Y on Zn's site in wurtzite ZnO (P63mc) (charge +1, no free-carrier scattering, 1e20 defects/cm³, averaged over directions) was studied in HSE06 (partly with r²SCAN force constants) + T-matrix and Boltzmann transport (remark: the same calculation in r2SCAN missed its lab check on dopants that give free carriers), where its lattice thermal conductivity at 300 K with defect scattering from the mass difference only equals 51.8 W/m-K. a polar tetragonal (P4mm) BaTiO3(001) slab between the (001) faces of two short-circuited rhodium electrodes (single-domain slab of 16 cation layers, bottom plane TiO2, top plane BaO, fcc Rh constrained to the slab's in-plane lattice, abrupt contacts, initially downward polarization spontaneously reversed to upward) was studied in r²SCAN+rVV10 (remark: not checked against measurements), where its out-of-plane polarization of the mid-film structure, evaluated at zero field equals 36.5 μC/cm², its D-field in the middle of the film equals 37.0 μC/cm², its out-of-plane strain at the film center relative to bulk with the same in-plane lattice parameters equals 0.1 % and its average out-of-plane polar displacement of cations relative to anions in the bulk equals 0.14 angstrom. Within harmonic transition-state theory on rev-vdW-DF2, the reaction Rh(Me-amd)(CO)* → Rh(Me-amd)* + CO* on Al/Rh-terminated RhAl(110) (Me-amd: N,N'-dimethylacetamidinate) (remark: this method missed its lab check on barriers) is found to have a log10(kf/s⁻¹) at 200 °C of 4.3, a log10(kf/s⁻¹) at 300 °C of 5.8, a log10(kf/s⁻¹) at 400 °C of 6.9 and a log10(k_rev/s⁻¹) at 300 °C, per site at unit coverages of 10.6. Within DFT-r2SCAN, an In atom (neighbours O at 2.03, 2.08, 2.20 and 2.36 Å; H at 1.86 Å; nearest metal In at 3.09 Å; 1.86 Å from the defect) at an O vacancy holding two H (charge +2; as one H on metal and a hydroxyl; the missing O was bonded to 2 In and 2 Zn; nearest metals In at 2.0 Å, Zn at 2.2 Å, In at 2.4 Å, Zn at 2.7 Å and Zn at 3.1 Å) in amorphous mixed oxide of indium, gallium and zinc in the atomic proportions 3:1:1 (remark: not checked against measurements; a learned potential made the glass; without the cell's charged background, about 0.2 eV higher per unit of positive charge; with the core hole its sign may differ) is found to have an initial-state In 1s core-level shift (CLS) from the mean In binding energy in the defect-free film of 0.67 eV and an initial-state chemical shift of the In 1s XPS binding energy from the same atom's defect-free value of 0.70 eV.